Calculated properties

Compound, Case, Method, Remark, Result
dried a-SiO2 substrate with strained Si exposed at the surface and free OH at 1.4 groups/nm², "reaction BuSH → SBu* + H* (by S-H scission, opening one of the surface's Si-O bonds; BuSH = butanethiol), A = 1.45 nm² per cell", HSE06-D3(BJ)//r2SCAN+rVV10, r2SCAN+rVV10 missed its lab check on barriers; one patch of a glass that a learned potential made; the slab has a lower form, activation barrier (from the adsorbed state) 0.51 eV; transition-state energy (relative to the separated reactants) -0.76 eV
splitting of RuH(PF2)2* into co-products RuH(PF2)* and PF2* on the (0001) face of ruthenium, -, harmonic transition-state theory on r2SCAN+rVV10//rev-vdW-DF2, the same calculation in rev-vdW-DF2 missed its lab check on barriers; an earlier saddle may be higher, "log10 of the forward rate constant in s⁻¹ (200 °C) 7.5; log10 of the forward rate constant in s⁻¹ (300 °C) 8.3; log10 of the forward rate constant in s⁻¹ (400 °C) 8.9; log10 of the backward rate constant in s⁻¹ (300 °C, per site at unit coverages) 7.9"
vapor-phase conversion of IrH(CO)4 and OH into Ir(CO)4 and H2O by an abstraction mechanism, -, transition-state theory with Eckart tunneling on ωB97M-V//ωB97X-D3(BJ), "not checked against measurements; overstated, as the saddle lies below the reactants; strong spin-orbit coupling is left out", "log10 of the rate constant in cm³ molecule⁻¹ s⁻¹ (100 °C, high-pressure limit) -11.2; log10 of the rate constant in cm³ molecule⁻¹ s⁻¹ (200 °C, high-pressure limit) -11.4; log10 of the rate constant in cm³ molecule⁻¹ s⁻¹ (300 °C, high-pressure limit) -11.4; log10 of the rate constant in cm³ molecule⁻¹ s⁻¹ (400 °C, high-pressure limit) -11.4"
gaseous InH3⁻, "doublet, anion of: indium trihydride", ωB97X-D3(BJ), -, Hirshfeld charge on the In atom -0.29 e; Hirshfeld charge on each H atom -0.24 e; Hirshfeld spin population on the In atom 0.85; Hirshfeld spin population on each H atom 0.05
MoO2Br2_ads → MoOBr2_ads + O_ads on silicon-terminated Mo3Si(110), -, harmonic transition-state theory on RPBE//rev-vdW-DF2, it probably has a faster way to split, "log10 of the forward rate constant in s⁻¹ (200 °C) 5.9; log10 of the forward rate constant in s⁻¹ (300 °C) 7.2; log10 of the forward rate constant in s⁻¹ (400 °C) 8.1; log10 of the backward rate constant in s⁻¹ (300 °C, per site at unit coverages) 6.6; log10 of the reaction probability per collision from the gas (300 °C) -0.5"
amorphous ternary oxide containing indium and zinc in a mole ratio of 1 to 1, "Zn atom (with a share of the trapped electrons; neighbours O at 2.00, 2.01 and 2.04 Å; nearest metal Zn at 2.59 Å; 1.8 Å from the defect) at an O vacancy (charge 0; the missing O was bonded to 1 In and 3 Zn; nearest metals Zn at 1.4 Å, Zn at 1.8 Å, Zn at 1.9 Å, In at 2.3 Å and Zn at 3.0 Å)", LAK ΔSCF on r2SCAN geometries, not checked against measurements; a learned potential made the glass, core-level Zn 2p binding-energy shift (relative to its element's mean in the defect-free film) 0.12 eV
polar orthorhombic (Pca21) Hf0.5Zr0.5O2 with La on 6.25% of the cation sites and compensating vacancies on 1.56% of the O sites, "(001) film at 0% biaxial strain, one quasi-random Hf15Zr15La2O63 cell", r2SCAN+rVV10, -, volume per cation site 34.17 Å³; mean polar displacement of the anions from their fluorite sites 0.277 Å; mean in-plane stress (positive if tensile) 0.0 GPa
Y-substituted wurtzite AlN (16.7% cation-site substitution), "(0001)-oriented film at +2% biaxial strain, single Al40Y8N48 special quasirandom structure", r2SCAN+rVV10, -, density 3.646 g/cm³; effective polar phonon frequency (perpendicular to c) 573 cm-1; effective polar phonon frequency (along c) 499 cm-1
AlN(10-10) slab with each top Al terminated by a single NH2 and each top N by a single H, "surface N atom (bonded to 3 Al, and to Al of the adsorbate; 1.7 Å below the adsorbate-free surface's top heavy atom) beside the adsorbed product of the step N-AlMeCl* + NH3 → N-AlCl(NH2)* + CH4 (earlier: AlMe2Cl monomer binds at N-H and loses Me as CH4), areal coverage of 1.08 per square nanometer", r2SCAN+rVV10, the product may have lower forms, shortest bond length N-Al 1.89 Å; longest bond length N-Al 1.91 Å; bond length N-Al (to the adsorbate) 1.89 Å
amorphous Si3N4 with 4.3 NH2 and 4.3 NH per nm², "diethyl disulfide adsorbed, 1.16 nm² cell", transition-state theory on optB88-vdW//r2SCAN+rVV10, not checked against measurements; one patch of a glass that a learned potential made; the slab has a lower form, Arrhenius activation energy of molecular desorption (250 °C) 0.76 eV; log10 of the rate constant of molecular desorption in s⁻¹ (150 °C) 7.9; log10 of the rate constant of molecular desorption in s⁻¹ (250 °C) 9.7; log10 of the rate constant of molecular desorption in s⁻¹ (350 °C) 10.9; log10 of the rate constant of molecular desorption in s⁻¹ (450 °C) 11.7
InGaZnO4 in the amorphous phase, "O atom (bonded to 1 In and 2 Zn; 3.79 Å from the defect) at interstitial H (charge +1; as a hydroxyl; nearest metals In at 2.5 Å, Ga at 2.5 Å, Zn at 2.5 Å, In at 2.5 Å and In at 3.0 Å)", r²SCAN, such values missed their lab check; a learned potential made the glass, quadrupole coupling C_Q of ¹⁷O 5.87 MHz; field-gradient asymmetry η 0.65
reaction Co(tmeda)Cl2* + H* → Co(tmeda)Cl* + HCl* on Co/Si-terminated CoSi(100), tmeda: tetramethylethylenediamine, optB88-vdW//rev-vdW-DF2, "the same calculation in rev-vdW-DF2 missed its lab check; the barrier may be far too high, as the path may not begin at the reactant's lowest pose; probably too high; only an estimate, as no saddle converged", activation barrier from the separately adsorbed reactants 1.53 eV